Calculated properties

r²SCAN+rVV10 gives La6BiAs3P2 (space group C2/m) a states at the Fermi level of 0.050 per eV per atom.

r2SCAN predicts that NiRh6Ir2 (space group P-1, No. 2) has a states at the Fermi level of 1.30 per eV per atom.

r2SCAN gives Ti5PdZn4 (space group Pmmm, No. 47) a states at the Fermi level of 0.57 per eV per atom.

r2SCAN gives SrPd5Ag7 (space group Imm2, No. 44) a states at the Fermi level of 0.32 per eV per atom.

r2SCAN gives Cu3Ni3S8 (space group R-3m) a states at the Fermi level of 0.53 per eV per atom.

r2SCAN predicts that ZrMnNi (space group Imma, No. 74) has a states at the Fermi level of 0.73 per eV per atom.

r2SCAN gives Sr5Pa3O12 (space group P-62m) a states at the Fermi level of 0.33 per eV per atom.

r2SCAN gives Ta4Ir5Zn (space group P4/mmm, No. 123) a states at the Fermi level of 0.73 per eV per atom.

r2SCAN gives BaSr4Mg5 (space group P4/mmm, No. 123) a states at the Fermi level of 0.85 per eV per atom.

r2SCAN predicts that Mg5AgIn8 (space group I-4, No. 82) has a states at the Fermi level of 0.34 per eV per atom.

r2SCAN gives NdRuSi3 (space group I4mm, No. 107) a states at the Fermi level of 0.34 per eV per atom.

r²SCAN+rVV10 predicts that Sr2AlSnSe5 (space group Cmc21) has a states at the Fermi level of 0.28 per eV per atom.

r2SCAN predicts that CaPtAu2 (space group P4/mmm, No. 123) has a states at the Fermi level of 0.16 per eV per atom.

r²SCAN+rVV10 predicts that Sc4SnTe3 (space group I4/mmm) has a states at the Fermi level of 0.50 per eV per atom.

r²SCAN+rVV10 predicts that Y4CuTeSe2 (space group P2/m, No. 10) has a states at the Fermi level of 0.57 per eV per atom.

r2SCAN gives purple gold (AuAl2) a states at the Fermi level of 0.29 per eV per atom.